Simulation summary

| formula | space group | case | theory | remark | result |
|---|---|---|---|---|---|
| Al(CH3)3(ads) → Al(CH3)2(ads) + CH3(ads) on Al3Ti(110) (Al termination, Ti precoverage 17.9 nm⁻²) | - | periodic surface cell of 1.4 square nanometres | RPBE//rev-vdW-DF2 | the surface itself rearranges; the program warned about an electronic state; an adsorbed state may be short-lived; it may split as it lands; no saddle was found on the path | peak energy of the proposed reaction pathway with respect to the adsorbed reactant 0.13 eV |
| Ga-substituted ZnTe (F-43m, Zn-site dopant fraction 6.25%, dopant concentration 1.1×10²¹ cm⁻³) | - | periodically arranged neutral impurities, cell dimensions from r2SCAN+rVV10 for the undoped crystal, no spin-orbit interaction | LAK on r2SCAN geometries | not checked against measurements; its carriers are neither clearly free nor bound | mean energy of the minority-spin Ga s level in the conduction band (above the valence band edge) 2.22 eV; bottom of the minority-spin Ga s level in the conduction band (above the valence band edge) 1.92 eV; top of the minority-spin Ga s level in the conduction band (above the valence band edge) 2.32 eV; filling of the minority-spin Ga s level in the conduction band 0.0 %; share on Ga of the minority-spin Ga s level in the conduction band 31 % |
| orthorhombic ordered Mg0.5Zn0.5O | Pmc2_1, No. 26 | Ag dopant on a Mg site (AgMg), atomically ordered alloy | DD-RSH-CAM | a charge may not be stable; this method missed its lab check on levels | zero-phonon line for electron capture in charge state 0 2.88 eV; Franck-Condon shift d_FC for capture of an electron by a center of charge 0 1.24 eV; mean phonon energy E_ph for capture of an electron by the 0 charge state 62 meV; lower bound on the electron–phonon coupling strength (Huang–Rhys S) for electron capture at defect charge 0 20.1; classical electron capture barrier for charge state 0 0.54 eV; PL peak position for radiative electron capture by the 0 charge state 1.64 eV |
| β-Si3N4(0001) surface with 6.0 OH groups and 6.0 NH groups per nm² | - | etch step (*N)2(*NH)Si(OH) + H2O(g) + H2O(g) → (*N)2Si(OH)2···*NH2 + H2O(g) (H2O adding across the Si-N back bond (to *NH), with a second H2O as the proton's relay), lateral cell size: 1.50 nm² | HSE06-D3(BJ)//r2SCAN+rVV10 with a ωB97M-V cluster correction | r2SCAN+rVV10 missed its lab check on barriers; a higher saddle may lie on the way; the surface is metastable, as it has a lower form | activation energy from the adsorbed state 3.07 eV; E_TS (relative to separated reactants) 1.90 eV; reverse activation barrier with respect to the adsorbed final state 1.36 eV |
| O vacancy with 2 N in place of 2 O beside it near the interface of amorphous Al2O3 on amorphous InGaZnO4 | - | d_int = 5.1 Å (in a-Al2O3, from interface #1) | HISS | one site in one model; the defect moves or rebonds away from this site; an unsure charge correction; the same calculation in HSE06 missed its lab check | thermodynamic transition level ε(+6/+5) relative to the valence band maximum of amorphous InGaZnO4 1.59 eV |
| polar orthorhombic (Pca21) HfO2 with Y on 3.12% of the cation sites and V on 3.12% of the cation sites | - | stress-free, one quasi-random Hf30YVO64 cell | r2SCAN+rVV10 | not checked against measurements | orientationally averaged ε_∞ 4.84 |
| carbon-bridged OSG (SiCOH) with bridging CH2:O = 1:3 (model Si32C16O48H32) | - | reaction Si-O + CH3OH → Si-OCH3 + H-O of one molecule with one Si-O bond, cleavage of one 1.64 Å bond chosen for a low-lying product, between an attacked Si bonded to 3 O and 1 C and a leaving O bridging 2 Si at an angle of 135° | transition-state theory on r2SCAN+rVV10 | not checked against measurements; the glass is a bond-switching model; no tunnelling or back reaction | log10 prefactor (s⁻¹, incl. ZPE term, 900 °C) 12.7 |
| α-Al2O3 | R-3c, No. 167 | Zr–Y complex (ZrAl–YAl), charge 0, spin 1/2, about C3 symmetry, nucleus: O with 2 Al at 1.83 to 1.84 Å, 1 Zr at 2.16 Å and 1 Y at 2.28 Å, 2.16 Å from the atom with the most spin, mean of 3 alike | HSE | - | ¹⁷O A_iso -4.23 MHz; ¹⁷O dipolar hyperfine coupling T (A∥ = a_iso + 2T) -3.84 MHz; ¹⁷O C_Q -3.39 MHz; asymmetry parameter of the electric-field-gradient (EFG) tensor 0.49; Voronoi atomic spin population ρ 0.043 electrons; l = 1 component of the spin population in the atom's PAW sphere 0.010 electrons |
| cyclo[CH(SiI2)CHCHCHCH] adsorbed on Si/Ti-terminated C54-TiSi2(131) (axes a < b < c) | - | - | rev-vdW-DF2 | some starts fell apart, so it may be short-lived | net Bader charge of the adsorbate -1.56 e; adsorption-induced work function shift Δφ for a surface area of 1.11 nm² per adsorbate 0.14 eV; wavenumber of the stiffest harmonic adsorbate mode 3111 cm-1 |
| a-In–Ga–Zn–O with cation ratio In:Ga:Zn = 2:3:1 | - | 12 non-hydroxyl O atoms (those within 4 Å of the defect) at interstitial H (charge +1; as a hydroxyl; nearest metals Ga at 2.3 Å, In at 2.6 Å, In at 2.7 Å, In at 2.9 Å and In at 2.9 Å) | r²SCAN | not checked against measurements; a learned potential made the glass; without the cell's charged background, about 0.2 eV higher per unit of positive charge | mean initial-state chemical shift in O 1s binding energy with respect to the same sites in the defect-free host 0.09 eV |
| interstitial Ni in a-SiCN:H with 39 at.% H | - | charge state q = 0, lowest-energy site per supercell, averaged over supercells | PBEsol on r2SCAN geometries | not checked against measurements; the glass is a bond-switching model | E_sol (ref. bulk Ni) 1.24 eV |
| MoCl5(ads) → MoCl4(ads) + Cl(ads) on tetragonal MoSi2(112) (Si termination, Cl precoverage 6.5 nm⁻²) | - | periodic surface cell of 1.24 square nanometres | harmonic transition-state theory on rev-vdW-DF2 | this method missed its lab check on clean surfaces' barriers; the surface itself rearranges; the layer rearranges into a higher form than its reference, and a lower one may exist; an adsorbed state may be short-lived; the barrier may be far too high, as the path may not begin at the reactant's lowest pose; the saddle has no imaginary mode on a rigid slab; may include a further rebuilding of the surface; the saddle is mainly another motion than the bond's breaking; may be too fast, as any rise to the separated fragments isn't counted; further bonds break past the saddle | log10 k_fwd (s⁻¹) at 200 °C -7.3; log10 k_fwd (s⁻¹) at 300 °C -4.3; log10 k_fwd (s⁻¹) at 400 °C -2.2 |